Mn2FeCo2Ge (manganese iron cobalt germanide) (P-3m1, no. 164) by r2SCAN => maximum local magnetic moment 3.20 Bohr magnetons, magnetization 1.34 T, absolute DOS spin polarization at EF 100 %, FM stabilisation energy against the most favourable competing order 29.8 meV per magnetic atom
FeVO3 (iron vanadium oxide) (Pna21, no. 33) by r2SCAN+U => maximum local magnetic moment 3.40 Bohr magnetons, magnetization 0.00 T; vs experiment: FeVO3 (phase not stated): saturation moment per atom = 0.03 μB (4.2 K, at 11 kG, weak net moment, vibrating coil magnetometer)
Cs2RbVCl6 (cesium rubidium vanadium chloride) (Fm-3m, no. 225) by r2SCAN+U => maximum local magnetic moment 1.75 Bohr magnetons, magnetization 0.07 T, FM stabilisation energy against the most favourable competing order 0.0 meV per magnetic atom
LiCd9Ti4Cl26 (lithium cadmium titanium chloride) (R3, no. 146) by r2SCAN+U+rVV10 (remark: the magnetic order is undecided) => maximum local magnetic moment 1.60 Bohr magnetons, magnetization 0.05 T, absolute DOS spin polarization at EF 27 %, FM stabilisation energy against the most favourable competing order -2 meV per magnetic atom
Li2MnF4 (lithium manganese fluoride) (C2/c, no. 15) by r2SCAN+U+rVV10 (remark: the magnetic order is undecided) => maximum local magnetic moment 4.21 Bohr magnetons, magnetization 0.78 T, FM stabilisation energy against the most favourable competing order 0.0 meV per magnetic atom
HgCrF6 (mercury chromium fluoride) (R-3, no. 148) by PBE => maximum local magnetic moment 1.57 Bohr magnetons, magnetization 0.00 T, FM stabilisation energy against the most favourable competing order -1 meV per magnetic atom
Pr3Co11B4 (praseodymium cobalt boride) (P6/mmm, no. 191) by PBE (remark: 4f moments left out) => maximum local magnetic moment 1.74 Bohr magnetons, magnetization 0.38 T, absolute DOS spin polarization at EF 64 %, FM stabilisation energy against the most favourable competing order 12 meV per magnetic atom; vs experiment: ordered moment = 2.2 μB (for Pr, 2 K, 2e site, neutron diffraction), saturation moment per atom = 0.767 μB
Mn3FeAs2 (manganese iron arsenide) (P-4m2, no. 115) by r2SCAN => maximum local magnetic moment 3.94 Bohr magnetons, magnetization 0.00 T, absolute DOS spin polarization at EF 0.0 %, FM stabilisation energy against the most favourable competing order -145 meV per magnetic atom
LiOsO3 (Pmma) by r2SCAN => maximum local magnetic moment 1.21 Bohr magnetons, magnetization 0.00 T, absolute DOS spin polarization at EF 0.0 %, FM stabilisation energy against the most favourable competing order -135 meV per magnetic atom
YMn4Ni2Ge2 (yttrium manganese nickel germanide) (I4/mmm, no. 139) by r2SCAN+rVV10 => maximum local magnetic moment 3.72 Bohr magnetons, magnetization 1.40 T, absolute DOS spin polarization at EF 33 %, FM stabilisation energy against the most favourable competing order 16 meV per magnetic atom
Ti2Sb (titanium antimonide) (I4/mmm, no. 139) by r2SCAN => maximum local magnetic moment 0.58 Bohr magnetons, magnetization 0.00 T, absolute DOS spin polarization at EF 0.0 %, FM stabilisation energy against the most favourable competing order -15 meV per magnetic atom
LiTi2S4 (lithium titanium sulfide) (P-3m1, no. 164) by r2SCAN => maximum local magnetic moment 0.62 Bohr magnetons, magnetization 0.04 T, absolute DOS spin polarization at EF 6 %, FM stabilisation energy against the most favourable competing order 0.0 meV per magnetic atom
Np-Ga compound Np3Ga8 (P6/mmm, no. 191) by r2SCAN => maximum local magnetic moment 3.89 Bohr magnetons, magnetization 0.65 T, absolute DOS spin polarization at EF 8 %, FM stabilisation energy against the most favourable competing order 56 meV per magnetic atom
CoOF (P212121) by r2SCAN+U => maximum local magnetic moment 2.84 Bohr magnetons, magnetization 0.00 T, FM stabilisation energy against the most favourable competing order -174 meV per magnetic atom
Ba3Ni2F10 (Amm2) by r2SCAN => maximum local magnetic moment 1.69 Bohr magnetons, magnetization 0.00 T, FM stabilisation energy against the most favourable competing order -46 meV per magnetic atom
cobalt(II) orthovanadate (C2/m, no. 12) by r2SCAN+U => maximum local magnetic moment 2.62 Bohr magnetons, magnetization 0.23 T, FM stabilisation energy against the most favourable competing order -21 meV per magnetic atom
URhPtAlSi (P4/nmm, no. 129) by r2SCAN => maximum local magnetic moment 2.40 Bohr magnetons, magnetization 0.00 T, absolute DOS spin polarization at EF 0.0 %, FM stabilisation energy against the most favourable competing order -123.3 meV per magnetic atom
GdI2Cl (C2/m, no. 12) by r2SCAN+rVV10 => maximum local magnetic moment 6.95 Bohr magnetons, magnetization 0.00 T, FM stabilisation energy against the most favourable competing order -1 meV per magnetic atom
ZrFe3B2 (zirconium iron boride) (P6/mmm, no. 191) by PBE => maximum local magnetic moment 0.99 Bohr magnetons, magnetization 0.49 T, absolute DOS spin polarization at EF 50 %, FM stabilisation energy against the most favourable competing order 13 meV per magnetic atom
Ba2SrIrO6 (barium strontium iridium oxide) (Fm-3m, no. 225) by r2SCAN => maximum local magnetic moment 1.17 Bohr magnetons, magnetization 0.00 T
Cs6Cr5S8 (cesium chromium sulfide) (Cm, no. 8) by r2SCAN => maximum local magnetic moment 3.16 Bohr magnetons, magnetization 0.00 T, FM stabilisation energy against the most favourable competing order -322 meV per magnetic atom
CoSnF7 (cobalt tin fluoride) (Cmcm, no. 63) by r2SCAN => maximum local magnetic moment 2.94 Bohr magnetons, magnetization 0.00 T, FM stabilisation energy against the most favourable competing order -11 meV per magnetic atom
Cs2FeCrF8 (cesium iron chromium fluoride) (P-62m, no. 189) by r2SCAN+rVV10 (remark: the magnetic order is undecided) => maximum local magnetic moment 3.93 Bohr magnetons, magnetization 0.04 T, FM stabilisation energy against the most favourable competing order -20 meV per magnetic atom
Na2NiTiO4 (sodium nickel titanium oxide) (P2/c, no. 13) by r2SCAN+U => maximum local magnetic moment 1.68 Bohr magnetons, magnetization 0.00 T, FM stabilisation energy against the most favourable competing order -2 meV per magnetic atom